L12 CrNi3 in Pm-3m, no. 221, +2% strain applied along the [001] axis by HSE06 (remark: doubtful) → atomic volume 11.6 Å³/atom
W2CoIrNi2Si6 in Fmm2 by HISS → atomic volume 14.0 Å³/atom
CsInRuH6 in P312 by MACE-MPA-0 (machine-learned potential) → atomic volume 14.3 Å³/atom
CuLaSc2 in P4mm, no. 99 by HSE06 → atomic volume 24.7 Å³/atom
LiLu2O6Ru in P2_1/c, no. 14 by r2SCAN → atomic volume 10.9 Å³/atom
InGaAlVAs4 in Pm, +2.4% uniaxial strain along [100] by PBEsol → atomic volume 24.1 Å³/atom
Sr3LaO4 in C2/m by PBEsol → atomic volume 16.7 Å³/atom
Li2BaSrSb2 in P-4m2 by SevenNet-l3i5 (machine-learned potential) → atomic volume 35.4 Å³/atom